DFT results

Co2 Ga4 Hf3 [P3], V_Co^{0} (next to 6 Ga and 3 Hf), 27-atom cell, from the pure elements by HSE06 (remark: doubtful: it includes the strain energy of another functional's geometry) → defect formation energy 1.1 eV
Al1 Co1 Ta4 [P4/mcc], O_i^{0}, 24-atom cell, from the pure elements by r2SCAN+rVV10 → defect formation energy -2.7 eV
As3 In6 P2 Sb1 [C2], Sb_P^{0} (site 1 of 2), 36-atom cell, from the pure elements by r2SCAN+SOC (remark: doubtful: it includes the strain energy of another functional's geometry) → defect formation energy 0.4 eV
Cd4 Se4 Te1 Zn1 [Cm], Te_i^{0}, 30-atom cell, from the pure elements by WC (remark: doubtful: it includes the strain energy of another functional's geometry) → defect formation energy 1.5 eV
Ag4 In8 Sr1 [C2/m], Ag_In^{0} (10-fold site), 26-atom cell, from the pure elements by PBEsol → defect formation energy -0.3 eV
Ga2 N1 P1 [P-4m2], V_Ga^{0} (next to 4 P), 32-atom cell, from the pure elements by HSE06 (remark: doubtful: it includes the strain energy of another functional's geometry) → defect formation energy 4.0 eV
Cd1 Cl6 K1 Sb1 [P312], H_i^{0}, 27-atom cell, from the pure elements by SOGGA11 (remark: doubtful: it includes the strain energy of another functional's geometry) → defect formation energy 2.4 eV
C1 Si1 V2 [P63/mmc], Si_V^{0}, 32-atom cell, from the pure elements by PET-OMat-S (machine-learned potential) → defect formation energy 3.3 eV
Ga3 La4 Rh1 [Pmm2], V_La^{0} (next to 5 Ga and 2 Rh), 32-atom cell, from the pure elements by HSE06 (remark: doubtful: it includes the strain energy of another functional's geometry) → defect formation energy 2.7 eV
Cu2 Pd1 Y3 [P4/mmm], V_Y^{0} (next to 4 Cu and 4 Pd), 24-atom cell, from the pure elements by rMS-RPBEl (remark: doubtful: it includes the strain energy of another functional's geometry) → defect formation energy 2.3 eV
Ca2 Hf1 Sb4 Zr1 [P2/m], Hf_Zr^{0}, 32-atom cell, from the pure elements by PET-OMat-S (machine-learned potential) → defect formation energy 0.3 eV
Al1 Li1 O6 Si2 [C222], V_O^{0} (3-fold site), 40-atom cell, from the pure elements by r2SCAN+D3(BJ)-ATM → defect formation energy 6.3 eV
Mg1 O5 Sn2 [Cmc21], V_Sn^{0} (site 2 of 2), 32-atom cell, from the pure elements by SevenNet-0 (machine-learned potential) → defect formation energy 7.4 eV
Hf1 S8 Sn2 Zr1 [C2/m], V_S^{0} (next to 1 Hf, 1 Sn and 1 Zr), 24-atom cell, from the pure elements by HSE06 (remark: doubtful: it includes the strain energy of another functional's geometry) → defect formation energy 1.8 eV
Mo3 Te8 V1 [Pmm2], Vac_Te^{0} (site 3 of 4), 24-atom cell, from the pure elements by r²SCAN (remark: doubtful: it includes the strain energy of another functional's geometry) → defect formation energy 2.1 eV
Ta13 W3 [Amm2], O_i^{0}, 32-atom cell, Ta-rich by r²SCAN → defect formation energy -4.0 eV
Al1 As4 Ga6 Sb3 [P1], V_Ga^{0} (site 6 of 6), 28-atom cell, from the pure elements by LDA (remark: doubtful: it includes the strain energy of another functional's geometry) → defect formation energy 2.7 eV
Mg1 O10 P2 V2 [C2/m], P_i^{0}, 30-atom cell, from the pure elements by PBEsol → defect formation energy 1.8 eV
Mn1 Si2 V1 Y1 [I-4m2], Mn_V^{0}, 25-atom cell, from the pure elements by r2SCAN+rVV10 (remark: doubtful) → defect formation energy 0.0 eV
ZrTa3Nb4 [P4/mmm], neutral Ta vacancy (site 2 of 3), 32-atom cell, from the pure elements by HSE06 (remark: doubtful: it includes the strain energy of another functional's geometry) → defect formation energy 2.6 eV
Au1 Ru2 Ti3 [P4/mmm], Ti_Au^{0}, 24-atom cell, from the pure elements by r²SCAN → defect formation energy 0.5 eV
CdZn5S6 [Cm], neutral S vacancy (site 4 of 6), 48-atom cell, from the pure elements by PBEsol → defect formation energy 3.5 eV
La2Cu3Ga4Al [P-4m2], neutral Cu vacancy (4-fold site), 30-atom cell, from the pure elements by SevenNet-0 (machine-learned potential) → defect formation energy 0.6 eV
Ga5 P4 Sb1 [Cm], V_P^{0} (site 3 of 4), 30-atom cell, from the pure elements by PBEsol (remark: doubtful) → defect formation energy 3.2 eV
C1 Hf4 N5 Ti2 [P3m1], V_Hf^{0} (site 4 of 4), 48-atom cell, from the pure elements by r2SCAN+SOC (remark: doubtful: it includes the strain energy of another functional's geometry) → defect formation energy 5.1 eV
Ge1 S3 Se3 Y8 [R-3m], V_S^{0}, 30-atom cell, from the pure elements by PBEsol → defect formation energy 4.7 eV
Fe3 Ir1 Sc2 [R-3m], Sc_Ir^{0}, 24-atom cell, from the pure elements by PET-OMat-S (machine-learned potential) → defect formation energy 2.8 eV
As3 Cd2 Cs1 Mg2 [Pmmm], As_i^{0}, 32-atom cell, from the pure elements by PET-OMat-S+D3(BJ) (machine-learned potential) → defect formation energy 1.9 eV
TiNbO4 [Pmma], neutral Nb vacancy, 24-atom cell, from the pure elements by MACE-MPA-0 (machine-learned potential) → defect formation energy 4.3 eV
Ag1 Cu2 S4 Sb1 [I-42m], V_Ag^{0}, 32-atom cell, from the pure elements by SevenNet-0 (machine-learned potential) → defect formation energy 0.6 eV
defect stannite ZnGa2Se4, V_Ga^{0}, 35-atom cell, from the pure elements by r2SCAN+D3(BJ) → defect formation energy 4.6 eV
Al1 In5 P5 Sb1 [P3m1], V_Al^{0}, 48-atom cell, from the pure elements by PBEsol → defect formation energy 3.9 eV